Relaxed structures from a DFT study of a regular Al-O bond near the interface of Al2O3 on As-terminated In0.5Ga0.5As(001)

They can include metastable forms and reference structures, such as a clean host or a free molecule. Learned potentials proposed many of the starting structures, and made any amorphous part.

A reaction's end (Al58As56Ga24H7In24NO81), relaxed in HSE06:
251
Lattice="11.849 0 0 0 11.7451 0 -0.5169 -0.4714 31.2563" pbc="T T T"
As 0.937 0.743 0.224
As 7.955 2.085 0.233
As 4.155 4.721 0.201
As 8.126 7.748 0.277
As 10.665 4.84 0.399
H 5.257 5.753 0.388
As 0.671 6.507 0.494
As 3.469 9.345 0.638
As 9.606 9.696 0.651
In 11.819 2.763 1.564
In 5.8 8.732 1.557
Ga 2.666 11.476 1.599
Ga 8.534 0.012 1.745
In 5.728 2.95 1.681
Ga 2.636 5.726 1.895
Ga 9.018 5.938 1.864
In 11.703 8.615 1.885
As 4.127 1.309 3.014
As 10.102 1.392 3.108
As 7.396 4.415 3.113
As 4.204 7.198 3.179
As 7.264 10.18 3.209
As 1.429 4.125 3.295
As 1.407 10.139 3.3
As 10.157 7.287 3.515
Ga 8.707 2.834 4.582
In 5.676 11.672 4.645
Ga 2.863 2.73 4.676
In 5.732 5.726 4.693
Ga 2.824 8.646 4.676
In 11.605 11.624 4.669
In 11.739 5.651 4.781
Ga 8.67 8.756 4.77
As 1.436 1.298 6.131
As 7.339 1.366 6.088
As 4.152 10.156 6.146
As 4.193 4.207 6.166
As 10.048 4.233 6.163
As 1.472 7.19 6.173
As 7.302 7.232 6.167
As 10.064 10.184 6.208
Ga 8.691 -0.084 7.611
In 11.697 2.783 7.604
Ga 2.816 5.704 7.609
Ga 8.695 5.755 7.608
In 11.69 8.662 7.624
Ga 2.785 11.591 7.63
In 5.787 2.778 7.655
In 5.741 8.709 7.652
As 4.171 1.305 9.109
As 10.088 1.337 9.077
As 1.425 4.272 9.079
As 7.348 4.297 9.107
As 4.163 7.177 9.074
As 10.071 7.205 9.092
As 1.434 10.126 9.108
As 7.351 10.187 9.099
In -0.164 -0.128 10.55
Ga 2.805 2.811 10.538
Ga 8.744 2.824 10.531
Ga 2.799 8.614 10.55
In 5.777 -0.128 10.622
In 5.729 5.744 10.591
In 11.644 5.706 10.56
Ga 8.717 8.708 10.563
As 1.409 1.387 11.998
As 7.38 1.421 12.036
As 1.395 7.161 12.015
As 7.337 7.222 12.025
As 4.216 10.038 12.008
As 10.116 10.163 12.039
As 4.16 4.24 12.07
As 10.094 4.213 12.066
Ga 2.825 -0.155 13.3
Ga 8.66 5.691 13.448
Ga 8.795 -0.015 13.462
Ga 2.702 5.657 13.499
In -0.153 8.654 13.505
In -0.143 2.796 13.606
In 5.837 2.876 13.595
In 5.803 8.643 13.616
As 4.177 1.245 14.788
As 1.436 10.274 14.815
As 10.019 7.138 14.873
As 4.011 7.153 14.945
As 7.477 10.274 14.892
As 10.142 1.349 15.144
As 7.264 4.497 15.137
As 1.421 4.229 15.161
In 5.721 -0.154 16.347
Ga 8.867 8.788 16.319
Ga 2.887 8.926 16.276
Ga 2.785 2.455 16.424
Ga 8.674 2.943 16.419
In -0.26 5.81 16.482
In -0.085 -0.223 16.615
In 5.262 5.764 16.752
As 0.802 8.006 17.501
As 6.725 7.975 17.475
H 8.5 0.371 17.763
As 2.127 0.517 17.8
As 7.369 1.381 17.798
As 4.546 3.376 17.814
As 4.776 9.646 17.819
As 10.692 9.47 17.935
As 10.043 4.529 18.232
H 6.77 5.481 18.72
H 3.462 6.174 18.712
N 4.416 6.474 18.877
H 4.351 7.49 18.858
H 1.123 7.698 18.95
Al 2.973 3.828 19.525
O 9.648 -0.195 19.742
O 6.94 5.566 19.671
O 1.414 4.632 19.794
Al -0.167 3.754 19.888
Al 6.986 8.028 19.895
O 0.003 1.974 19.97
Al 8.754 5.704 19.981
Al 1.543 1.012 20.088
Al 7.465 1.803 20.239
O 6.989 9.745 20.165
O 4.521 0.339 20.345
O 8.704 7.476 20.42
Al 10.415 1.093 20.529
O 9.145 2.379 20.527
Al 5.27 5.818 20.54
Al 8.375 10.771 20.538
O 2.698 2.401 20.715
O 6.057 2.793 20.701
Al 5.671 10.88 20.682
Al 4.484 1.944 20.806
O 3.762 4.877 20.822
O 7.158 0.232 21.013
Al 2.152 5.759 21.132
O 5.624 7.53 21.063
O 1.065 -0.166 21.257
O 2.725 7.444 21.442
O 11.133 3.878 21.608
O 8.768 5.005 21.607
O 0.418 6.388 21.591
Al 9.826 8.27 21.683
O -0.315 8.859 21.865
O 9.147 9.907 21.872
Al 9.323 3.357 22.03
Al 4.249 8.278 22.012
O 4.791 10.017 22.028
O 6.233 5.206 22.248
O 10.477 0.781 22.304
Al 6.138 3.429 22.414
Al 1.12 7.84 22.378
Al 0.622 10.379 22.378
O 4.401 2.632 22.523
O 7.762 2.603 22.609
O 1.901 4.728 22.599
Al 2.693 3.181 22.741
Al 0.135 5.021 22.651
Al 7.844 5.935 22.88
O 9.235 7.194 22.976
O 1.925 9.388 23.016
Al 9.721 10.87 23.244
O 1.244 2.356 23.329
Al 11.39 1.871 23.366
Al 4.795 10.976 23.597
O 10.078 3.035 23.686
O 4.131 7.732 23.719
O 5.89 0.748 23.755
O 11.4 10.751 23.825
O 8.453 0.051 24.009
Al 7.453 1.521 23.983
O 3.541 0.507 24.118
O 1.258 7.28 24.077
O 7.066 7.081 24.233
O 6.101 3.187 24.276
O 11.401 5.212 24.331
Al 4.633 1.951 24.41
O 8.279 4.89 24.359
O 6.127 10.017 24.391
Al 2.585 8.564 24.549
O 9.029 9.461 24.513
O 3.213 3.296 24.616
Al 8.778 7.732 24.617
Al 5.388 7.186 24.806
Al 9.916 4.338 24.901
O 3.759 9.966 24.852
Al 7.701 10.482 24.969
O -0.082 1.436 25.056
Al 6.666 4.635 25.104
Al 1.522 2.394 25.21
O 5.105 5.482 25.267
Al 0.827 6.073 25.32
Al -0.141 -0.265 25.409
Al 3.018 -0.294 25.667
O 7.895 1.697 25.781
Al 3.59 4.609 25.802
O 2.486 5.91 25.946
O 1.346 10.752 25.93
O 9.557 6.996 25.95
Al 5.315 9.849 26.004
O 4.94 1.987 26.242
O 0.992 3.71 26.223
O 2.454 1.304 26.275
O 5.323 8.093 26.332
O 2.218 8.442 26.304
O 9.841 3.483 26.44
O 10.296 0.032 26.479
Al 9.53 1.684 26.574
O 7.107 10.264 26.605
O 6.815 4.102 26.748
Al 6.554 2.338 26.751
O 0.299 6.708 26.897
O 4.409 11.115 26.876
Al 10.59 7.545 27.232
O 11.141 9.247 27.265
Al 1.131 9.557 27.331
O 3.505 3.857 27.448
Al 3.5 2.039 27.523
Al 2.147 6.992 27.467
Al 1.109 3.665 27.965
Al 10.618 10.822 27.986
Al 5.204 7.619 28.064
O 9.378 1.938 28.346
Al 9.688 3.714 28.291
Al 6.754 4.847 28.347
O 3.829 6.532 28.258
Al 7.683 10.024 28.269
O 6.899 2.021 28.413
O 6.584 6.58 28.439
O 8.385 8.47 28.395
O 0.458 11.131 28.366
O 1.848 2.133 28.602
O 1.78 8.456 28.646
Al 4.747 11.224 28.64
O 11.352 4.103 28.665
O 1.68 5.289 28.701
O 9.046 11.116 28.724
O 8.46 4.913 28.76
O 10.338 6.755 28.822
O 4.703 9.163 28.784
O 4.452 1.341 28.887
Al 3.61 4.891 28.97
O 6.54 11.179 29.014
Al 8.436 6.862 29.103
Al 8.003 0.813 29.194
O 5.423 4.093 29.208
O 2.975 11.044 29.183
Al 1.549 0.462 29.339
Al -0.092 5.726 29.342
Al 3.058 9.282 29.582
Al 5.672 2.352 29.686
H 9.504 9.431 30.477
